| crystal | space group | case | method | remark | result |
|---|---|---|---|---|---|
| CdGa2O4 | R3m | +3% shear strain between [1-100] and [0001] | DFT-PBE | doubtful | directionally averaged hole effective mass (harmonic mean) 2.168 m_0 |
| GeBi$_2$Sb$_2$Te$_7$ | P3m1 | -1.5% biaxial strain in the (0001) plane | rev-vdW-DF2 | - | directionally averaged hole effective mass (harmonic mean) 0.065 m_0; E$_{strain}$ 3.203 meV atom⁻¹; mean in-plane normal stress in the tension-positive convention -1.055 GPa |
| Sr$_2$ZrSnO$_6$ | P4/mcc | - | DFT-r2SCAN | doubtful | directionally averaged hole effective mass (harmonic mean) 2.279 m_0 |
| BiSbS3 | C2 | - | DFT-r2SCAN | - | directionally averaged hole effective mass (harmonic mean) 1.029 m_0 |
| ordered Sn$_{0.25}$Ge$_{0.25}$Si$_{0.5}$O$_2$ | Pm | -1.5% biaxial strain in the (001) plane | r2SCAN+D3(BJ)-ATM | - | directionally averaged hole effective mass (harmonic mean) 1.480 m_0; E$_{strain}$ 5.480 meV atom⁻¹; mean in-plane normal stress in the tension-positive convention -6.434 GPa |
| ordered Sc$_{0.2}$Ga$_{0.4}$Al$_{0.4}$N | P$\bar{1}$ | - | DFT-PBEsol | - | directionally averaged hole effective mass (harmonic mean) 0.683 m_0 |
| Li$_4$YTaO$_6$ | C2 | +2.4% uniaxial strain along [100], other dimensions held | DFT-PBE | - | directionally averaged hole effective mass (harmonic mean) 1.746 m_0 |
| ordered LiTa$_{0.5}$Nb$_{0.5}$S$_3$ | R3 | - | RPBE | - | directionally averaged hole effective mass (harmonic mean) 0.831 m_0 |
| GeSe2 | Fdd2 | - | DFT-PBE | doubtful | directionally averaged hole effective mass (harmonic mean) 1.788 m_0 |
| Cd$_3$F$_2$Br$_4$ | I4/mmm | - | DFT-PBEsol | doubtful | directionally averaged hole effective mass (harmonic mean) 1.512 m_0 |
| MgTiGeO$_5$ | Amm2 | - | r2SCAN+rVV10 | doubtful | directionally averaged hole effective mass (harmonic mean) 1.121 m_0 |
| ordered CdSe$_{0.5}$S$_{0.5}$ | P$\bar{4}$m2 | - | PBE+D3(BJ) | - | directionally averaged hole effective mass (harmonic mean) 0.219 m_0 |
| ZrSiC2 | P3m1 | - | DFT (LDA) | - | directionally averaged hole effective mass (harmonic mean) 0.545 m_0 |
| ordered In$_{0.25}$Ga$_{0.25}$Al$_{0.5}$P | R3m | -0.75% uniaxial strain along [0001] | DFT-PBEsol | - | directionally averaged hole effective mass (harmonic mean) 0.350 m_0; E$_{strain}$ 0.548 meV atom⁻¹; σ$_{uniaxial}$ (tensile > 0) -1.045 GPa |
| ordered Cd$_{0.5}$Zn$_{0.5}$Te | R3m | -1% biaxial strain in the (0001) plane | GLLB-SC | - | directionally averaged hole effective mass (harmonic mean) 0.197 m_0 |
| BiIn$_2$GaSe$_6$ | R3 | - | PBE+D3(BJ) | - | directionally averaged hole effective mass (harmonic mean) 0.565 m_0 |
| Cd2Sc2InGaO8 | C2/m | -3% biaxial strain in the (010) plane, other dimensions held | SCAN | - | directionally averaged hole effective mass (harmonic mean) 1.458 m_0 |
| In$_3$Al$_4$P$_3$As$_4$ | R3m | +0.8% biaxial strain in the (0001) plane | DFT-PBEsol | - | directionally averaged hole effective mass (harmonic mean) 0.223 m_0; E$_{strain}$ 1.364 meV atom⁻¹; mean in-plane normal stress in the tension-positive convention 1.148 GPa |
| ordered Cd$_{0.25}$Hg$_{0.25}$Zn$_{0.5}$Te | I$\bar{4}$ | - | DFT-PBEsol | - | directionally averaged hole effective mass (harmonic mean) 0.106 m_0 |
| cubic SrTiO$_3$ | Pm$\bar{3}$m | -1.5% biaxial strain in the (111) plane | DFT-PBE | - | directionally averaged hole effective mass (harmonic mean) 1.149 m_0; E$_{strain}$ 6.334 meV atom⁻¹; mean in-plane normal stress in the tension-positive convention -5.608 GPa |
| La$_2$YAl$_3$O$_9$ | P4/mmm | +0.75% biaxial strain in the (001) plane | DFT-PBE | doubtful | directionally averaged hole effective mass (harmonic mean) 0.936 m_0 |
| Na$_6$SnWO$_8$ | P2 | - | DFT-r2SCAN | doubtful | directionally averaged hole effective mass (harmonic mean) 2.738 m_0 |
| ilmenite ZnSnO$_3$ | - | +3% biaxial strain in the (0001) plane | GLLB-SC | doubtful | directionally averaged hole effective mass (harmonic mean) 2.696 m_0 |
| Sr2HfZrO6 | Pmm2 | on the lattice of Sr2HfTiO6 | DFT-PBEsol | doubtful | directionally averaged hole effective mass (harmonic mean) 1.255 m_0 |